| Crystal | Space group | System | Method | Calculated smallest direct gap [eV] |
|---|---|---|---|---|
| ordered Sc0.25Ga0.5Al0.25N | P-42m | biaxially strained by +1% in the (001) plane, cell otherwise fixed | DFT (PBE) | 2.909 |